Calculated properties

- ordered W0.5Mo0.5Si2 (P4/mmm, tetragonal), (110) surface, 6.8 Å thick film: DFT (PBEsol) specific surface energy 2.48 J m-2
- NiIn4 (Ccce, orthorhombic), (110) surface, 11.1 Å thick film: MACE-MPA-0 (machine-learned potential) specific surface energy 0.57 J m-2
- TaNb3O8 (Cmmm), (010) surface, 3.5 Å film: MACE-MPA-0 (machine-learned potential) specific surface energy 1.23 J m-2
- Sc4AlInN6 (Pmmn, orthorhombic), (010) surface, 4.7 Å thick film: optB88-vdW (remark: doubtful: it includes the strain energy of another functional's geometry) specific surface energy 3.11 J m-2